First-principles data

Meep, on r²SCAN with the gap of HSE06 predicts that ilmenite AgSbO3 (R-3) has an efficiency of a flat lens's zone at 365 nm of 43.6 %.